DFT results

* CsYTe2 in P63/mmc: DFT-PBEsol formation energy -1.40 eV/atom
* orthorhombic HfV₂AlIn₃ in Fmm2: DFT (r2SCAN) formation energy -0.03 eV/atom
* monoclinic Te₃SeO₈ in C2: DFT-PBEsol formation energy -0.98 eV/atom
* monoclinic NbNi₄Ga in C2/m: hybrid DFT (HSE06) (remark: doubtful: it relaxed to a cell whose proportions differ from the given one's by over 8%) formation energy -0.23 eV/atom